Cu2FeS4Sn (Fmm2, #42), +1.5% axial strain in the [100] direction by GGA-PBEsol → unit cell dimension a 7.717 Å, lattice parameter b 7.609 Å, cell parameter along the c axis 10.41 Å, mass per unit volume 4.670 g/cm^3, average nearest-neighbour interatomic distance 2.282 Å, minimum first-shell distance around Fe 2.245 Å [experimental value: unstrained Cu2FeS4Sn (stannite, I-42m): density = 4.4 g/cm³ (mineral specific gravity)]